Computed values

crystal, symmetry, case, method, computed VBM–CBM gap [eV]
Zn3In2Se6, R3, +0.75% uniaxial strain along [11-20], HSE06, 1.9